We ran transition-state theory on rev-vdW-DF2//r2SCAN+rVV10 on the reaction [C4H9S]* + MoO2(acac)2 → acac* + [C4H9S]MoO2(acac) (MoO2(acac)2 = bis(acetylacetonato)dioxomolybdenum) at a full inhibitor layer of butanethiol (bound by BuSH → C4H9S* + ½ H2; 5.6 per nm²), less one molecule per cell, on clean TiN(100) surface (at a gas pressure of 10 Pa, in a 1.78 nm² simulation cell) (remark: not checked against measurements; a higher saddle may lie on the way; a structure isn't fully relaxed; from a constrained structure, not a true saddle; the reference layer relaxed to a lower form; with estimated vibrations) and found that its log10 of the reaction probability per surface collision at 250 °C is -38.5.